Calculated properties

| Compound | Symmetry | Case | Theory | Remark | Result |
|---|---|---|---|---|---|
| Cu4Ti3O8 | R-3m | - | r²SCAN+U | - | shear modulus 50 GPa; Young's modulus E 134 GPa |
| MoIr₃BeSi₂ | #62 | - | GGA-PBEsol | - | shear modulus 117 GPa; Young's modulus E 307 GPa |
| Th₃Ni₃Sb₄ | #220 | - | r²SCAN | - | atomic volume 22.2 A^3/atom |
| Sc₂Mg₁₄N₃ | #164 | - | r²SCAN | - | E_form -0.56 eV/atom |
| Ca₅La₃Cu₈O₁₆ | #123 | - | r²SCAN+U | - | K0 137 GPa |
| Pd₂Ga₂O₇(100) slab | #12 | - | r²SCAN | - | surface energy 0.47 J m-2 |
| Sc₁₅Ru₂₀In₄Ga(130) slab | #87 | - | r²SCAN | - | surface energy 2.00 J m-2 |
| Ag₂Be₇Te₈ | #115 | - | r²SCAN+rVV10 | - | E_form -0.34 eV/atom |
| B₂AsP | #122 | - | HSE | - | E_form -0.29 eV/atom |
| Sc₂HfTaOs₄ | #123 | - | GGA-PBEsol | - | resistivity of a square wire of width 8 nm at 300 K, including spin-orbit coupling 23.9 μΩ·cm |
| Li₃MgBiSe(01-15) slab | #160 | - | r²SCAN+rVV10 | - | surface energy 0.49 J m-2 |
| Mn₃FeTe₄ | #164 | - | r²SCAN | - | net magnetization 0.12 μB/atom |
| MgAl₄Ti₅N₁₀(0001) slab | #156 | - | r²SCAN | - | surface energy 2.18 J m-2 |
| CdMoSeO₆ | #18 | - | r²SCAN+rVV10 | - | E_form -1.52 eV/atom |
| Ba₂Nd₇P₆ | #166 | - | r²SCAN+rVV10 | 4f moments left out | net magnetization 0.00 μB/atom |
| Te₂SO₇ | #31 | - | r²SCAN | - | E_form -1.21 eV/atom |
| gold monosulfide | #14 | temperature: 300 | r²SCAN+rVV10 | - | lattice thermal conductivity κL in the c direction at 300 K from the phonon BTE with the r2SCAN functional 8.01 W m-1 K-1 |
| CaAu₂(121) slab | #74 | - | GGA-PBEsol | - | surface energy 0.75 J m-2 |
| Ge₇As₇P₂₄ | #2 | gap: HSE06, wavelength: 589, thickness: 500 | an independent-particle absorption spectrum (r²SCAN+rVV10, shifted to HSE06's gap) | - | calculated absorption onset relative to the band gap 0.13 eV; n(589 nm) 3.94; Δn at 589 nm 0.479 |
| Ba₆CeO₈ | #225 | temperature: 300 | HSE | - | phonon thermal conductivity along c at 300 K from Boltzmann transport calculations with the HSE06 hybrid functional 1.56 W m-1 K-1 |
| ZnSi₄C₄ | #164 | - | r²SCAN | - | shear modulus 67 GPa; Young's modulus E 180 GPa |
| BaZn2P2 | P-3m1 | carriers: electrons | PBEsol, with the gap widened to HSE06's | - | optical dielectric constant ε∞ with the gap opened to match HSE06 11.0; total (electronic + ionic) dielectric constant with the gap shifted to that of HSE06 22.3 |
| Zr₂RuGe₂ | #12 | - | r²SCAN | - | K0 156 GPa |
| InGa12AlN14 | Pmc21 | - | r²SCAN's bands fitted to HSE06's (with spin-orbit coupling) | - | band-gap energy of the bands employed, from HSE06 with spin-orbit coupling (SOC) 2.96 eV |